Calculated properties

Q: What does r2SCAN give for InFePBr (No. 99)?
A: The density of states within about 0.2 eV of the Fermi energy is 0.433 states/eV per atom, the avg. Fermi velocity v_F is 3.341 10⁵ m/s, the near-E_F spin polarization is -14.15 % and the maximum local spin moment is 2.530 μ_B.

Task: estimate the r2SCAN result for WMoN₂ (No. 156) (-2% biaxial strain parallel to (10-10)).
Answer: density of states within about 0.2 eV of the Fermi energy 0.651 states/eV per atom

Task: estimate the PBE result for Ca₂FeMoBi₄ (No. 115) (at 6 GPa).
Answer: density of states within about 0.2 eV of the Fermi energy 0.578 states/eV per atom, near-E_F spin polarization -14.95 % and maximum local spin moment 2.369 μ_B

Task: estimate the PBE result for YCoGa5 (P4/mmm).
Answer: density of states within about 0.2 eV of the Fermi energy 0.301 states/eV per atom

Task: estimate the WC result for TaPbS₂ (No. 194).
Answer: density of states within about 0.2 eV of the Fermi energy 0.328 states/eV per atom

Task: estimate the PBEsol result for CoPt₂Cu₂ (No. 160).
Answer: density of states within about 0.2 eV of the Fermi energy 0.773 states/eV per atom, near-E_F spin polarization -53.40 % and maximum local spin moment 1.787 μ_B

Q: What does PBE give for CoAg (No. 187)?
A: The density of states within about 0.2 eV of the Fermi energy is 0.980 states/eV per atom, the avg. Fermi velocity v_F is 3.430 10⁵ m/s, the near-E_F spin polarization is -69.84 % and the maximum local spin moment is 1.818 μ_B.

Task: estimate the PBEsol result for CrMoB8 (C2/m) (on the lattice of CrMnB8).
Answer: density of states within about 0.2 eV of the Fermi energy 0.110 states/eV per atom